Calculated properties

Be₂AlPN₄ in #7
functional: HSE06 hybrid DFT
theoretical lowest direct bandgap: 6.68 eV
density: 3.27 g/cm³
energy above the convex hull of competing phases: -5 meV atom⁻¹

CSe₂ in #64
functional: HSE06+D3
theoretical lowest direct bandgap: 2.76 eV
density: 3.40 g/cm³
energy above the convex hull of competing phases: 796 meV atom⁻¹